Computed values

crystal	symmetry	case	theory	result
alpha-aluminium oxide	R-3c	Y(Al)-Y(Al) associate, +1 charge state, S = 1/2, symmetry close to C1	HSE	combined contribution of all aluminum atoms to the net spin magnetisation -0.01 electrons; combined contribution of all oxygen atoms to the net spin magnetisation 1.01 electrons; combined contribution of all yttrium atoms to the net spin magnetisation 0.01 electrons
wurtzite AlN	P63mc	S on N's site next to a vacancy of N, charge -1, spin 1/2, about C1 symmetry	DD-PBE0 on HSE06 geometries	combined contribution of all aluminum atoms to the net spin magnetisation 0.72 electrons; combined contribution of all nitrogen atoms to the net spin magnetisation 0.27 electrons; combined contribution of all sulfur atoms to the net spin magnetisation 0.01 electrons